First-principles data

According to HSE, HfZr2Zn3(110) [P4/mmm, tetragonal] (4.6 Å thick film) (remark: doubtful: the cell's symmetry or starting geometry may have kept it from a lower structure) has a density of states within about 0.2 eV of the Fermi energy of 0.908 states/eV per atom. At the GGA-PBEsol level, Pt3S2Se2Te2(010) [C2/m, monoclinic] (7.7 Å thick film) shows a density of states within about 0.2 eV of the Fermi energy of 0.404 states/eV per atom. At the r2SCAN+SOC level, Ta3V3Rh2(10-10) [R32, rhombohedral] (4.0 Å thick film) shows a density of states within about 0.2 eV of the Fermi energy of 1.021 states/eV per atom. According to GGA-PBEsol, the (110) surface of CaZn [Pm-3m] (15.3 Å film) has a density of states within about 0.2 eV of the Fermi energy of 0.799 states/eV per atom.